Simulation summary

[DFT (r2SCAN)] rhombohedral Ti₂Ni₃Cu₃ [R32]: shear modulus = 57 GPa, tensile modulus = 155 GPa
[DFT (r2SCAN)] hexagonal Mg₅Pd [P-62m]: shear modulus = 24 GPa, tensile modulus = 62 GPa
[DFT (r2SCAN)] tetragonal Zr₆ZnGa [P4/mmm]: shear modulus = 52 GPa, tensile modulus = 132 GPa
[DFT (r2SCAN)] Mn4FeGe3 [P6322]: shear modulus = 59 GPa, tensile modulus = 150 GPa
[DFT (r2SCAN)] triclinic Ga₁₅Sn₈TaO₃₂ [P1]: shear modulus = 27 GPa, tensile modulus = 69 GPa
[r²SCAN+U] triclinic Cu₂₀CrO₁₂(AsO₄)₇ [P1]: shear modulus = 44 GPa, tensile modulus = 115 GPa
[DFT (r2SCAN)] rhombohedral Zr₂CoAl₃ [R-3m]: shear modulus = 96 GPa, tensile modulus = 229 GPa
[DFT (r2SCAN)] SrCuBi [P63/mmc]: shear modulus = 32 GPa, tensile modulus = 78 GPa
[DFT (r2SCAN)] rhombohedral Zr₂PS [R3m]: shear modulus = 67 GPa, tensile modulus = 172 GPa
[DFT (r2SCAN)] brizziite (NaSbO₃): shear modulus = 42 GPa, tensile modulus = 108 GPa
[DFT (r2SCAN)] monoclinic Pd₁₃Ge₂ [C2/m]: shear modulus = 37 GPa, tensile modulus = 104 GPa
[DFT (r2SCAN)] cubic CeB₁₂ [Fm-3m]: shear modulus = 217 GPa, tensile modulus = 493 GPa